Simulation summary

Calculations on W occupying the Al sublattice at the Σ9 (221)[1-10] symmetric tilt boundary of CsCl-structured RuAl (1.25 solute atoms per nm²) with RPBE (remark: not checked against measurements; the solute's site lies off the boundary plane) yield a segregation energy from the same sort of site in bulk RuAl (negative if bound) (most stable site) of 0.32 eV.